First-principles data

ordered Na0.5Li0.5H (P4/mmm) by DFT (LDA) (remark: doubtful: it includes the strain energy of another functional's geometry) → energy of mixing from NaH and LiH in the Fm-3m structure 66.61 meV/atom